rock-salt MgSe in Fm-3m by HSE06 → absorption edge at α = 10 μm⁻¹ 4.573 eV, reflectance at 589 nm 18.52 %, optical constant n at 589 nm 2.510, Im(ñ) at 589 nm 0.000, optical constant n at 193 nm 2.862, Im(ñ) at 193 nm 2.789 [measured: refractive index = 2.44 (rock salt, at 589 nm)]
InNaSe2 in R-3m, (11-20) slab, thickness t = 7.9 Å by GGA-PBEsol → surface formation energy 0.33 J/m2
Sc3InN4 in I4/mmm, Si substituting for In, 1 in 4 by r²SCAN (remark: doubtful) → energy of substitution 0.06 eV
Al6Cu3Sr2 in P-62m by GGA-PBEsol → ΔE_f -0.22 eV atom⁻¹